Q: What does r²SCAN give for B7 Hf1 Hg1 Sc3 [No. 164]?
A: The cell volume per atom is 11.4 Å³ per atom.